First-principles data

In-Ga-Zn oxide (amorphous, 1:1:2 metal atomic ratio), O atom (bonded to 1 Ga and 2 Zn; 3.32 Å from the defect) at an O vacancy (charge 0; the missing O was bonded to 2 In and 2 Zn; nearest metals Zn at 1.7 Å, In at 1.7 Å, In at 2.3 Å, Zn at 3.0 Å and Ga at 3.5 Å); DFT-r2SCAN (remark: such values missed their lab check; a learned potential made the glass; the structure isn't a minimum in HSE06); nuclear quadrupole coupling constant C_Q of ¹⁷O: 3.04 MHz; quadrupolar asymmetry parameter ηQ: 0.62